DFT results

1. Al3Hf as a non-crystalline solid, melt-quenched: DFT (PBEsol) (remark: a learned potential made the glass) typical Hf–Hf NN distance 3.16 angstrom, representative nearest-Al distance for Hf atoms 2.79 angstrom, typical Al–Al NN distance 2.62 angstrom